Calculated properties

Meep, on PBEsol predicts that TiTaRe2 (space group R-3m) (gap: HSE06, wavelength: 365, period: 100, width: 30, height: 150) has a wire-grid PER at 365 nm of 48.1 dB and a TM transmittance of the wire-grid polarizer at 365 nm of 59 %.
r2SCAN predicts that PbSn2Sr (space group R-3m, No. 166) has a magnetic moment per atom of 0.00 Bohr magnetons per atom.
G₀W₀@r²SCAN (with r²SCAN's spin-orbit coupling added) gives HfO6Te2 (space group R-3, No. 148) a computed lowest direct energy gap at the G0W0 level including spin–orbit interaction of 5.95 eV and a smallest vertical gap minus band gap by single-shot GW including spin-orbit effects of 0.46 eV.
r2SCAN gives YSbO4 (space group C2/c) a B0 of 158 GPa.